Crystal; System; Functional; Transition-state Ir–C bond length for the bond being broken [angstrom]; Absolute value of the transition-state imaginary frequency, frozen slab [cm^-1]; Total net Bader charge of the adsorbed species in the TS geometry [e]; Change in forward activation energy on including zero-point energy [eV]
reaction Ir(C2H4)2(Cp)* → Ir(C2H4)(Cp)* + C2H4* on Ir(211) precovered with 7.7 O per nm²; A = 1.82 nm²; rev-vdW-DF2; 2.84; 78; 1.30; -0.03